DFT results

[DD-PBE0 on HSE06 geometries] monoclinic ZnGaInO₄ (P2/m), Sn–vacancy complex (SnIn–VIn), Ga and Zn ordered in rows, charge -1, spin 1/2, on the In site with 6 O at a mean 2.19 Å and the In site with 6 O at a mean 2.19 Å, about C1 symmetry, nucleus: In with 6 O at 2.13 to 2.22 Å, 5.06 Å from the atom with the most spin: indium-115 quadrupole coupling constant eQV_zz/h = 153 MHz, Voronoi atomic spin population ρ = 0.000 electrons
[DFT-HSE06] bixbyite In2O3 (Ia-3), N on O's site next to Si on In's site, charge +3, spin 1/2, on the In site with 6 O at a mean 2.19 Å, about C1 symmetry, nucleus: In with 6 O at 2.11 to 2.35 Å, 3.22 Å from the atom with the most spin: indium-115 quadrupole coupling constant eQV_zz/h = 234 MHz, asymmetry parameter of the electric-field-gradient (EFG) tensor = 0.28, Voronoi atomic spin population ρ = 0.006 electrons, N_s↑ − N_s↓ in the atom's PAW sphere = 0.002 electrons, integrated p spin density inside the atomic PAW sphere = 0.003 electrons, integrated d spin density inside the atomic PAW sphere = 0.002 electrons